DFT results

At the DFT (r2SCAN) level, AlNi (C2/m) shows a mean distance from the Ni site to its first shell of neighbours of 2.502 Å.
According to DFT (PBEsol), Ag<sub>3</sub>Rh<sub>3</sub>Ni<sub>6</sub>Al<sub>4</sub> (Cm) has a mean distance from the Ni site to its first shell of neighbours of 2.642 Å.